First-principles data

* freestanding (011)-oriented HfO2 thin film 8 cation layers thick, cut from the ferroelectric orthorhombic Pca2_1 phase, c is the polar axis, 3 O exchanged for 2 N, 1× per 37 Å² on each surface: r2SCAN+rVV10 (remark: not checked against measurements; includes the effect of the field from its faces' net charge; rough, as the bare film leaves this phase) energy change from the bare film (per 3 O replaced by 2 N, taking up NH3 and giving off H2O, negative if favorable) 5.279 eV
* freestanding (001)-oriented Hf0.5Zr0.5O2 thin film 6 cation layers thick, cut from the ferroelectric orthorhombic Pca2_1 phase, polar axis c, Hf and Zr in alternate planes, with 1 × (O replaced by N on the positive face and O replaced by F on the negative face) per 26 Å² cell: LDA on r2SCAN+rVV10 geometries (remark: not checked against measurements; rough, as the bare film leaves this phase) energy change from the bare film (per pair of charges put on the faces, taking up HF and NH3 and giving off H2O, negative if favorable) 1.504 eV
* a free-standing (101) film of 8 cation layers cut from polar orthorhombic (Pca21) ZrO2, polar axis c, with 3 H2O taken up on each face per 37 Å² cell: LDA on r2SCAN+rVV10 geometries (remark: the same calculation in r2SCAN+rVV10 missed its lab check; includes the effect of the field from its faces' net charge; it may have no barrier to the lower form; only metastable) energy change from the bare film (per H2O taken up, negative if favorable) -1.780 eV